First-principles data

crystal; symmetry; system; observed; functional; remark; result
GeSiO4; Cmmm; (100) surface, 9.2 Å film; -; PBE+D3; -; surface energy γ 1.6 J/m^2
CoNi2Cu; Pmm2; -; -; SevenNet-0 (machine-learned potential); -; incompressibility 191 GPa
monoclinic ordered Sc0.5Ga0.5N; C2/m; -; -; PET-OMAD-S (machine-learned potential); -; volume 10 Å³ per atom
B2 AuMg (110); -; 13.8 Å thick; -; PBE+D3(BJ); doubtful: it includes the strain energy of another functional's geometry; surface energy γ 1.4 J/m^2
tetragonal MgGaAlSe4; I-4; neutral Se antisite on the Mg site (SeMg), 35-atom host supercell, chemical potentials taken from the elemental phases; -; DFT (PBEsol); -; E_form 3.7 eV
gamma-TiAl; P4/mmm; -; -; DFT (PBE); -; DOS within ~0.4 eV of EF 0.893 states/eV per atom
rhombohedral Pb7S6Se; R-3m; substitutional Br on the S site (BrS) (site 2 of 3), doped with 16.7% bromine; -; DFT (r2SCAN); -; "lattice constant a 4.174 Å; length of lattice vector c 78.51 Å; average distance from the dopant site to its 6 nearest neighbors 3.327 Å; relative change in volume per atom 4.290 %"
CdSe; P63/mmc; (11-20) surface, 8.1 Å film; CdSe (P63mc): electron affinity = 4.95 eV (approximate value); DFT (PBEsol); -; CBM depth below vacuum 5.2 eV
NiAs-type chromium monotelluride (10-10); -; 3.5 Å thick; -; DFT-LDA; -; electron work function 4.7 eV
magnesia; -; (110)-cut slab, ~8 Å thick, outermost Mg replaced by Cd; -; HSE06@PBE; -; ionisation energy 6.5 eV
HfMoAs4; Cm; (010) surface, 6.7 Å film; -; RPBE; -; electron work function 4.3 eV
PbSnSe2; P4/nmm; (100) surface, 6.5 Å film; -; hybrid DFT (HSE06); -; CBM depth below vacuum 3.9 eV